Simulation summary

[r²SCAN] LuPt(210) (Pnma): electron work function = 3.64 eV
[r²SCAN] La32AsN31 (Pm-3m), (100) surface: surface energy γ = 0.57 J/m^2
[r²SCAN] Be₈Cd₈Ge₁₆BiP₃₁(100) (P1) (remark: may be polar): surface energy γ = 0.93 J/m^2
[HSE06] Dy₃GaO₆ (Cmc2₁) (remark: 4f levels left out): calculated direct band gap = 5.50 eV
[r²SCAN] ZrBeSi (P63/mmc): volumetric mass density = 4.89 g/cm3, decomposition energy ΔEd (compound minus competing phases) = -106 meV atom⁻¹, atomisation energy per atom = 5.50 eV/atom, N(EF) = 0.14 per eV per atom [experimental value: density = 4.95 g/cm³ (filled NiAs type, X-ray diffraction)]
[PBEsol] TlPd₂Se₃ (P3̄m1): cell volume per atom = 21.9 Å3/atom
[HSE06] Sr₃Ge₂B₆O₁₆ (P1̄): calculated direct band gap = 6.73 eV
[r²SCAN] Sc₅SbSe₄(010) (Immm): surface energy γ = 0.51 J/m^2